Calculated properties

SrMg2As2O8 [R-3]; r²SCAN+D3(BJ); hole effective mass (harmonic mean over directions) 2.989 m_e
aluminum niobate [P2/c, monoclinic]; PBEsol (remark: doubtful); hole effective mass (harmonic mean over directions) 2.067 m_e
Li2V2SeS5 [P1]; PBEsol (remark: doubtful: it relaxed to a cell whose proportions differ from the given one's by over 8%); hole effective mass (harmonic mean over directions) 1.466 m_e; Hill shear modulus 6.82 GPa; Hill Young's modulus EH 18.37 GPa; ω_max(Γ) of the simulation cell 542.1 1/cm; enthalpy of mixing ΔH_mix from the Cm end members LiVSe₃ and LiVS₃ -5.729 meV/atom; Poisson's ratio (Voigt–Reuss–Hill average) 0.346
GaSbO₃ [R3m, rhombohedral]; LMBJ (remark: doubtful); hole effective mass (harmonic mean over directions) 1.944 m_e
AlZnPS [R3m, rhombohedral]; PBEsol; hole effective mass (harmonic mean over directions) 0.357 m_e; Hill shear modulus 40.61 GPa; Hill Young's modulus EH 104.5 GPa; elastic constant C11 143.9 GPa; elastic constant C12 54.16 GPa
cesium magnesium cadmium phosphide CsMg₂Cd₂P₃ [R3̄m, rhombohedral]; r2SCAN; hole effective mass (harmonic mean over directions) 0.198 m_e
strontium zinc oxide Sr₂Zn₃O₅ [Immm, orthorhombic]; PBEsol; hole effective mass (harmonic mean over directions) 1.229 m_e; Hill shear modulus 55.00 GPa; Hill Young's modulus EH 143.2 GPa; Poisson's ratio (Voigt–Reuss–Hill average) 0.302; longitudinal wave speed cL in a polycrystal 5.744 km/s
Mg4ZnS4Se [R3m]; PBEsol; hole effective mass (harmonic mean over directions) 0.428 m_e
TlInMo2O8 [P-3m1]; LDA; hole effective mass (harmonic mean over directions) 1.671 m_e; Hill shear modulus 11.62 GPa; Hill Young's modulus EH 32.53 GPa; elastic constant C11 93.86 GPa; elastic constant C12 59.77 GPa
magnesium zinc indium oxide MgZn₂In₂O₆ [R3m, rhombohedral]; LDA; hole effective mass (harmonic mean over directions) 1.464 m_e
potassium hafnium oxide KHfO₃ [C2/m, monoclinic]; r2SCAN (remark: doubtful); hole effective mass (harmonic mean over directions) 3.485 m_e
AlInCuLiS₄ [I4̄, tetragonal]; r²SCAN+SOC; hole effective mass (harmonic mean over directions) 1.235 m_e
cesium sodium palladium hydride CsNaPdH₂ [I4mm, tetragonal]; r2SCAN; hole effective mass (harmonic mean over directions) 0.649 m_e
scandium indium lead iodide ScInPbI₆ [P312, trigonal]; OFR2; hole effective mass (harmonic mean over directions) 1.362 m_e
Ni₂Ti₂GeSi [R3m, rhombohedral]; PBEsol; hole effective mass (harmonic mean over directions) 0.949 m_e; Hill shear modulus 96.08 GPa; Hill Young's modulus EH 241.6 GPa; elastic constant C11 299.1 GPa; elastic constant C12 103.0 GPa
Pb5SnS5Se [P3m1]; r2SCAN (remark: doubtful); hole effective mass (harmonic mean over directions) 0.132 m_e
Sr2SeH2 [I4/mmm]; MS2 (remark: doubtful); hole effective mass (harmonic mean over directions) 0.930 m_e
Al3InAsSb3 [Cm]; HSE06; hole effective mass (harmonic mean over directions) 0.186 m_e; enthalpy of mixing ΔH_mix from the I4̄2m end members In₄AsSb₃ and Al₄AsSb₃ 3.534 meV/atom
Ca3In3S3ICl2 [Cm]; LDA; hole effective mass (harmonic mean over directions) 0.521 m_e; enthalpy of mixing ΔH_mix from the R3m end members CaInSCl and CaInSI 4.780 meV/atom
magnesium gold oxide MgAu₂O₄ [I4₁/a, tetragonal]; r2SCAN; hole effective mass (harmonic mean over directions) 0.889 m_e
YInN2 [I-42d]; mTASK (remark: doubtful); hole effective mass (harmonic mean over directions) 2.117 m_e
InYSSe [R3m, rhombohedral]; r2SCAN; hole effective mass (harmonic mean over directions) 0.349 m_e; Hill shear modulus 16.10 GPa; Hill Young's modulus EH 40.89 GPa; elastic constant C11 69.65 GPa; elastic constant C12 21.04 GPa
HfZrTiTeO5 [P1]; rVV10; hole effective mass (harmonic mean over directions) 1.126 m_e
cesium aluminum vanadium telluride Cs₂AlVTe₄ [C2, monoclinic]; HSE12s; hole effective mass (harmonic mean over directions) 1.926 m_e; largest single-site spin moment (m_max) 2.100 μB; enthalpy of mixing ΔH_mix from the C2/c end members CsVTe₂ and CsAlTe₂ -18.60 meV/atom
CdCu₂GeS₃Te [Cm, monoclinic]; r2SCAN; hole effective mass (harmonic mean over directions) 0.331 m_e
FeNaO₆Br [P312, trigonal]; TASK; hole effective mass (harmonic mean over directions) 1.763 m_e; largest single-site spin moment (m_max) 2.036 μB
Cs₃ClBr₂ [P3̄m1, trigonal]; TM (remark: doubtful); hole effective mass (harmonic mean over directions) 2.060 m_e
ReAlGe [P4/nmm]; LAK (remark: doubtful); hole effective mass (harmonic mean over directions) 0.246 m_e
Ga₅As₄P [Imm2, orthorhombic]; r2SCAN; hole effective mass (harmonic mean over directions) 0.175 m_e
Si₂SeO₃ [C2, monoclinic]; LDA; hole effective mass (harmonic mean over directions) 2.311 m_e
strontium chromium fluoride SrCrF₆ [P312, trigonal]; PBEsol+U; hole effective mass (harmonic mean over directions) 5.408 m_e; Hill shear modulus 12.60 GPa; Hill Young's modulus EH 33.89 GPa; elastic constant C11 42.72 GPa; elastic constant C12 26.25 GPa; elastic constant C13 33.28 GPa
tin silicide SnSi₅ [I4̄m2, tetragonal]; r2SCAN; hole effective mass (harmonic mean over directions) 0.191 m_e